| Compound | Symmetry | Case | Theory | Lattice parameter along the a axis [Å] | c [Å] | Calculated density [g/cm^3] | Average nearest-neighbour interatomic distance [Å] | Smallest first-neighbour distance of gallium [Å] | Longest Ga–X distance (X = first-shell neighbor) [Å] |
|---|---|---|---|---|---|---|---|---|---|
| In₂Ga₃N₅ | #160 | -3.6% biaxial strain in the (0001) plane | DFT-PBEsol | 3.194 | 41.76 | 6.872 | 1.972 | 1.904 | 1.960 |